Computed values

| compound | system | theory | remark | energy barrier with respect to the adsorbed state [eV] | transition-state energy relative to the separated reactants [eV] |
|---|---|---|---|---|---|
| amorphous SiO2 with 4.1 OH per 100 Å² of surface | reaction OH* + CF3COOH → O2CCF3* + H2O, 1.45 nm² cell | r2SCAN+rVV10 | this method missed its lab check on barriers; one patch of a glass that a learned potential made; the slab has a lower form | 1.10 | 0.07 |